First-principles data

With r²SCAN, we obtain for GdTaON2 [Pna21] a mass per unit volume of 10.11 g/cm^3, a decomposition energy ΔE_d (compound minus competing phases) of 15 meV/atom and a crystal binding energy relative to isolated atoms of 7.07 eV atom⁻¹. Calculations on AcTiO3 [Pnma] with r²SCAN yield a mass per unit volume of 8.31 g/cm^3, a decomposition energy ΔE_d (compound minus competing phases) of -28 meV/atom, a crystal binding energy relative to isolated atoms of 6.86 eV atom⁻¹ and a DOS at the Fermi level of 0.24 per eV per atom. With r²SCAN, we obtain for GaPON2 [Cc] a mass per unit volume of 3.83 g/cm^3, a decomposition energy ΔE_d (compound minus competing phases) of -73 meV/atom and a crystal binding energy relative to isolated atoms of 4.84 eV atom⁻¹. Calculations on LaMg5Sb9Se9S11 [Cm] with r²SCAN yield a mass per unit volume of 4.20 g/cm^3, a decomposition energy ΔE_d (compound minus competing phases) of 30 meV/atom and a crystal binding energy relative to isolated atoms of 3.41 eV atom⁻¹. Calculations on CoBe2Ge [Fm-3m] with r²SCAN yield a mass per unit volume of 6.30 g/cm^3, a decomposition energy ΔE_d (compound minus competing phases) of 404 meV/atom and a DOS at the Fermi level of 0.34 per eV per atom. Calculations on ZrTiN [Pmmn] with r²SCAN yield a mass per unit volume of 5.86 g/cm^3, a decomposition energy ΔE_d (compound minus competing phases) of 73 meV/atom, a crystal binding energy relative to isolated atoms of 6.40 eV atom⁻¹ and a DOS at the Fermi level of 0.61 per eV per atom. With r²SCAN+rVV10, we obtain for As4S3 [R3] a mass per unit volume of 3.27 g/cm^3, a decomposition energy ΔE_d (compound minus competing phases) of 53 meV/atom and a crystal binding energy relative to isolated atoms of 3.15 eV atom⁻¹. Experiment gives As4S3 (dimorphite (II), Pnma) a density of 3.58 g/cm³ (natural mineral). Calculations on HgSe2 [P3121] with r²SCAN+rVV10 yield a mass per unit volume of 7.54 g/cm^3, a decomposition energy ΔE_d (compound minus competing phases) of 47 meV/atom and a crystal binding energy relative to isolated atoms of 2.17 eV atom⁻¹. With r²SCAN+rVV10, we obtain for KMnTe3 [P-1] a mass per unit volume of 5.07 g/cm^3, a decomposition energy ΔE_d (compound minus competing phases) of 147 meV/atom, a crystal binding energy relative to isolated atoms of 2.91 eV atom⁻¹ and a DOS at the Fermi level of 0.34 per eV per atom. With r²SCAN+rVV10, we obtain for NaGaSb2 [P-421m] a mass per unit volume of 4.33 g/cm^3 and a crystal binding energy relative to isolated atoms of 2.70 eV atom⁻¹. With r²SCAN, we obtain for vanadyl arsenate [C2] a mass per unit volume of 4.00 g/cm^3, a decomposition energy ΔE_d (compound minus competing phases) of 12 meV/atom and a crystal binding energy relative to isolated atoms of 4.96 eV atom⁻¹. With r²SCAN+rVV10, we obtain for ZrBeAl [P-6m2] a mass per unit volume of 4.47 g/cm^3, a decomposition energy ΔE_d (compound minus competing phases) of 25 meV/atom, a crystal binding energy relative to isolated atoms of 4.96 eV atom⁻¹ and a DOS at the Fermi level of 0.34 per eV per atom. With r²SCAN, we obtain for tungsten disilicide [P6222] (NSP calculation) a mass per unit volume of 9.92 g/cm^3, a crystal binding energy relative to isolated atoms of 6.05 eV atom⁻¹ and a DOS at the Fermi level of 0.034 per eV per atom. In the lab, WSi2 (tetragonal, I4/mmm) shows a density of 9.87 g/cm³ (theoretical density). Calculations on La5Ru4As4O6 [I4/mmm] with r²SCAN yield a mass per unit volume of 7.16 g/cm^3, a decomposition energy ΔE_d (compound minus competing phases) of 29 meV/atom, a crystal binding energy relative to isolated atoms of 6.16 eV atom⁻¹ and a DOS at the Fermi level of 0.33 per eV per atom. With r²SCAN, we obtain for Cs3Ta3O6(BO3)2 [P31m] a mass per unit volume of 6.86 g/cm^3 and a crystal binding energy relative to isolated atoms of 6.41 eV atom⁻¹. With r²SCAN, we obtain for Mo2IrB6 [Cmcm] a mass per unit volume of 8.89 g/cm^3, a decomposition energy ΔE_d (compound minus competing phases) of -11 meV/atom, a crystal binding energy relative to isolated atoms of 6.54 eV atom⁻¹ and a DOS at the Fermi level of 0.21 per eV per atom. Calculations on Hf2Nb3Cu2 [I4/mmm] with r²SCAN yield a mass per unit volume of 10.47 g/cm^3, a decomposition energy ΔE_d (compound minus competing phases) of 23 meV/atom, a crystal binding energy relative to isolated atoms of 5.77 eV atom⁻¹ and a DOS at the Fermi level of 0.81 per eV per atom. With r²SCAN, we obtain for GeBPN4 [I212121] a mass per unit volume of 4.65 g/cm^3 and a crystal binding energy relative to isolated atoms of 5.10 eV atom⁻¹. Calculations on KFe(SeO3)2 [P-3m1] with r²SCAN+U yield a mass per unit volume of 3.21 g/cm^3. With r²SCAN, we obtain for KBa4Be4Nb2O6(BO3)4ICl2 [P42nm] a mass per unit volume of 4.14 g/cm^3 and a crystal binding energy relative to isolated atoms of 6.09 eV atom⁻¹. Calculations on Fe4Al3 [I4/mmm] with r²SCAN yield a mass per unit volume of 5.67 g/cm^3, a decomposition energy ΔE_d (compound minus competing phases) of 38 meV/atom, a crystal binding energy relative to isolated atoms of 4.40 eV atom⁻¹ and a DOS at the Fermi level of 0.33 per eV per atom. Calculations on CuAg2Zn3 [P4/mmm] with r²SCAN yield a mass per unit volume of 9.07 g/cm^3, a decomposition energy ΔE_d (compound minus competing phases) of 22 meV/atom, a crystal binding energy relative to isolated atoms of 2.39 eV atom⁻¹ and a DOS at the Fermi level of 0.24 per eV per atom. Calculations on disilicon tritelluride [C2] with r²SCAN yield a mass per unit volume of 4.23 g/cm^3, a decomposition energy ΔE_d (compound minus competing phases) of 24 meV/atom and a crystal binding energy relative to isolated atoms of 3.33 eV atom⁻¹. Measurements on Si2Te3 (P-31c) find a density of 4.39 g/cm³. With r²SCAN, we obtain for Mn2Al2HfON4 [R3m] a mass per unit volume of 5.94 g/cm^3 and a crystal binding energy relative to isolated atoms of 5.75 eV atom⁻¹.